According to ωB97M-V//ωB97X-D3(BJ), the gas-phase dissociative ionization e⁻ + ZrCl3(acac) → ZrCl3⁺ + acac + 2 e⁻ (acac: acetylacetonato) (remark: not checked against measurements) has a 0 K thermochemical threshold energy of 13.03 eV.

At the B2GP-PLYP-D3(BJ)//ωB97X-D3(BJ) level, the SiHF + Cl⁺ + 2e⁻ channel in the electron ionization of gas-phase SiHFCl (remark: not checked against measurements) shows a 0 K thermochemical threshold energy of 16.29 eV.

According to ωB97M-V//ωB97X-D3(BJ), NH2⁻ formation from SiCl2(NH2) by gas-phase DEA with loss of neutral SiCl2 (remark: not checked against measurements) has a 0 K thermochemical threshold energy of 1.94 eV.

At the PBE0-D3(BJ)//ωB97X-D3(BJ) level, the gas-phase ion-pair formation e⁻ + Mg(EtCp)2 → Mg(EtCp)⁺ + EtCp⁻ + e⁻ (remark: not checked against measurements) shows a 0 K thermochemical threshold energy of 8.12 eV.

At the CCSD(T)//ωB97X-D3(BJ) level, the dissociative attachment process e + SnH3(NH2) → H⁻ + SnH2(NH2) in the gas phase (remark: not checked against measurements) shows a 0 K thermochemical threshold energy of 2.39 eV.

According to PBE0-D3(BJ)//ωB97X-D3(BJ), F atom elimination from RuF(CO)3 upon gas-phase electron capture to leave the Ru(CO)3⁻ anion (remark: not checked against measurements) has a 0 K thermochemical threshold energy of 2.32 eV.

According to B2GP-PLYP-D3(BJ)//ωB97X-D3(BJ), the gas-phase dissociative ionization e⁻ + SiMe3(OiPr) → SiMe2(OiPr) + CH3⁺ + 2 e⁻ (remark: not checked against measurements) has a 0 K thermochemical threshold energy of 13.66 eV.

At the PBE0-D3(BJ)//ωB97X-D3(BJ) level, the gas-phase dissociative electron attachment e⁻ + ZrF2(NMe2) → ZrF(NMe2)⁻ + F (remark: not checked against measurements) shows a 0 K thermochemical threshold energy of 6.28 eV.

According to PBE0-D3(BJ)//ωB97X-D3(BJ), the gas-phase dissociative ionization e⁻ + GeCl(NMe2)2 → Ge(NMe2)2⁺ + Cl + 2 e⁻ (remark: not checked against measurements) has a 0 K thermochemical threshold energy of 9.55 eV.

According to PBE0-D3(BJ)//ωB97X-D3(BJ), the gas-phase dissociative ionization e⁻ + cyclohexene → C6H9 (SMILES [CH]1C=CCCC1) + H⁺ + 2 e⁻ has a 0 K thermochemical threshold energy of 16.98 eV.

According to r2SCAN-D4//ωB97X-D3(BJ), the gas-phase dissociative ionization e⁻ + Ir(CNMe) → Ir⁺ + CNMe + 2 e⁻ (CNMe: methyl isocyanide) (remark: not checked against measurements; a ground state's spin is unsure) has a 0 K thermochemical threshold energy of 11.95 eV.

According to r2SCAN-D4//ωB97X-D3(BJ), the dissociative attachment process e + PBr3 → Br⁻ + PBr2 in the gas phase (remark: not checked against measurements) has a 0 K thermochemical threshold energy of -0.76 eV.

According to B2GP-PLYP-D3(BJ)//ωB97X-D3(BJ), the gas-phase dissociative electron attachment e⁻ + SiEt4 → SiEt3⁻ + C2H5 (remark: not checked against measurements) has a 0 K thermochemical threshold energy of 2.78 eV.

According to ωB97M-V//ωB97X-D3(BJ), the gas-phase dissociative ionization e⁻ + VO(OMe) → V(OMe)⁺ + O + 2 e⁻ (remark: not checked against measurements) has a 0 K thermochemical threshold energy of 12.77 eV.

According to r2SCAN-D4//ωB97X-D3(BJ), the gas-phase ion-pair formation e⁻ + Ni(CO)2(OH2) → Ni(CO)2⁻ + H2O⁺ + e⁻ (remark: not checked against measurements; the double hybrid and the other functionals disagree) has a 0 K thermochemical threshold energy of 12.28 eV.

According to ωB97M-V//ωB97X-D3(BJ), the reaction CH3CF2(g) + e⁻ → CH3CF⁺(g) + F(g) + 2e⁻ (parent molecule: 1,1-difluoroethyl radical) (remark: not checked against measurements) has a 0 K thermochemical threshold energy of 13.54 eV.